[r²SCAN+rVV10] NbB(010) covered by Ta2Te3(20-1): interfacial work of separation = 1.89 J/m², shortest interfacial contact distance = 2.73 Å, work function of Ta2Te3 minus that of NbB = 0.703 eV
[r²SCAN+rVV10] TaAs2(100) covered by Rh2P(111): interfacial work of separation = 2.59 J/m², shortest interfacial contact distance = 2.29 Å, work function of Rh2P minus that of TaAs2 = -0.265 eV